A Co_Ni center in tetragonal AsGeNiZr (No. 129) (1 in 8) was studied in DFT (PBEsol), where its density of states within about 0.4 eV of the Fermi level equals 0.566 states/eV per atom, its spin polarisation near the Fermi level equals -9.61 %, its net spin moment of the cell equals 2.736 μB and its largest spin moment on one atom equals 1.063 μB.
Within optB88-vdW, monoclinic Bi2Nb9S16 (No. 8) (middle pair) is found to have a density of states within about 0.4 eV of the Fermi level of 0.533 states/eV per atom.
Within rVV10, a S_Te center (site 3 of 3) in monoclinic HfPt2Se3Te3 (No. 8) (1 in 12) (remark: doubtful: it relaxed to a cell whose proportions differ from the given one's by over 8%) is found to have a density of states within about 0.4 eV of the Fermi level of 0.311 states/eV per atom.
Within r2SCAN-L, a Bi_Nb center (12-fold site) in tetragonal Nb5Te4 (No. 87) (1 in 15) is found to have a density of states within about 0.4 eV of the Fermi level of 0.453 states/eV per atom.
A V_Ir^0 center in cubic Ir3Mn (No. 221) (32-atom cell) was studied in DFT (PBEsol), where its density of states within about 0.4 eV of the Fermi level equals 0.943 states/eV per atom, its spin polarisation near the Fermi level equals 32.22 %, its net spin moment of the cell equals 16.27 μB and its largest spin moment on one atom equals 2.454 μB.
A V_Ir^0 center in orthorhombic IrNi3Si2 (No. 26) (24-atom cell) was studied in HSE06 hybrid DFT, where its density of states within about 0.4 eV of the Fermi level equals 0.177 states/eV per atom.
Within DFT (PBEsol), tetragonal HfNiRhZn (No. 119) is found to have a density of states within about 0.4 eV of the Fermi level of 0.383 states/eV per atom.
orthorhombic ordered LaZnSi0.75Ge0.25 (No. 44) was studied in DFT-LDA, where its density of states within about 0.4 eV of the Fermi level equals 0.585 states/eV per atom.
Within r2SCAN+SOC, cubic CZr2 (No. 227) is found to have a density of states within about 0.4 eV of the Fermi level of 0.390 states/eV per atom.
Within WC, a Ti_Pd center (11-fold site) in trigonal GePd2 (No. 157) (1 in 18) is found to have a density of states within about 0.4 eV of the Fermi level of 0.357 states/eV per atom.
A Ga_Si center (site 4 of 6) in monoclinic CGeSi2 (No. 8) (8.33% Ga) was studied in DFT-LDA, where its density of states within about 0.4 eV of the Fermi level equals 0.130 states/eV per atom.
Within optB88-vdW, orthorhombic MgRhY (No. 62) is found to have a density of states within about 0.4 eV of the Fermi level of 0.533 states/eV per atom.
Within HSE06 hybrid DFT, trigonal Ir7Ru9 (No. 156) is found to have a density of states within about 0.4 eV of the Fermi level of 0.717 states/eV per atom.
A neutral Si vacancy in CaFe2SiP (I4mm) (25-atom cell) was studied in r2SCAN+rVV10 (remark: doubtful: the cells may be in different spin or electronic states, so their differences needn't come from the stated change), where its density of states within about 0.4 eV of the Fermi level equals 0.522 states/eV per atom and its net spin moment of the cell equals 9.796 μB.
Within rev-vdW-DF2, an In_Sn center (6-fold site) in rhombohedral CaSn2 (No. 166) (1 in 16) is found to have a density of states within about 0.4 eV of the Fermi level of 0.165 states/eV per atom.
orthorhombic Rh5W3 (No. 38) was studied in HSE12s, where its density of states within about 0.4 eV of the Fermi level equals 0.596 states/eV per atom.
A Vac_W^0 center (next to 6 Te) in trigonal ordered WVS2.5Te1.5 (No. 156) (36-atom cell) was studied in BEEF-vdW, where its density of states within about 0.4 eV of the Fermi level equals 0.455 states/eV per atom, its spin polarisation near the Fermi level equals -16.70 %, its net spin moment of the cell equals 5.241 μB and its largest spin moment on one atom equals 0.959 μB.
A V_Y^0 center in monoclinic Mg8YZn4 (No. 12) (52-atom cell) was studied in DFT-LDA, where its density of states within about 0.4 eV of the Fermi level equals 0.370 states/eV per atom.
Within HSE06 hybrid DFT, orthorhombic BiPS (No. 62) is found to have a density of states within about 0.4 eV of the Fermi level of 0.058 states/eV per atom.
Within r2SCAN+SOC, a W_Y center in AlB2-type B2Y (1 in 18) is found to have a density of states within about 0.4 eV of the Fermi level of 0.268 states/eV per atom.
cubic CuS (No. 216) was studied in HISS, where its density of states within about 0.4 eV of the Fermi level equals 0.614 states/eV per atom.
orthorhombic B3C5Ce2U2 (No. 25) was studied in HSE06 hybrid DFT, where its density of states within about 0.4 eV of the Fermi level equals 0.384 states/eV per atom.
Within GAM, O substituting for C (5-fold site) in Ti2Al2Hf2C5 (R-3m) (1 in 15) is found to have a density of states within about 0.4 eV of the Fermi level of 0.329 states/eV per atom.
A V_Co^0 center in tetragonal AgAl4CoNi2 (No. 123) (32-atom cell) was studied in BEEF-vdW, where its density of states within about 0.4 eV of the Fermi level equals 0.433 states/eV per atom and its largest spin moment on one atom equals 0.001 μB.
An In_Ru center in CsCl-type AlRu (1 in 16) was studied in HISS, where its density of states within about 0.4 eV of the Fermi level equals 0.349 states/eV per atom.
Within r2SCAN+rVV10, hexagonal Se3TaTeW (No. 187) is found to have a density of states within about 0.4 eV of the Fermi level of 0.388 states/eV per atom.
Cd substituting for Ga (site 1 of 2) in Zn3Ga2Ge3N8 (Cmm2) (1 in 4) was studied in DFT (PBEsol), where its density of states within about 0.4 eV of the Fermi level equals 0.107 states/eV per atom.
Within r2SCAN meta-GGA, Ta5Si (Cmmm) is found to have a density of states within about 0.4 eV of the Fermi level of 0.732 states/eV per atom.
A V_Ba^0 center (16-fold site) in hexagonal Al5Ba4GaSr (No. 187) (44-atom cell) was studied in DFT-LDA, where its density of states within about 0.4 eV of the Fermi level equals 0.685 states/eV per atom.
Within MS-PBEl, tetragonal GePt9Ti2 (No. 123) is found to have a density of states within about 0.4 eV of the Fermi level of 0.526 states/eV per atom.
Within r2SCAN meta-GGA, Au substituting for Ag (next to 4 Ag and 8 Pd) in Pd4Ag3Cu (C2/m) (1 in 12) is found to have a density of states within about 0.4 eV of the Fermi level of 0.519 states/eV per atom.
A neutral Ir vacancy (4-fold site) in SrIr2In2 (P4/nmm) (30-atom cell) was studied in DFT (PBEsol), where its density of states within about 0.4 eV of the Fermi level equals 0.480 states/eV per atom.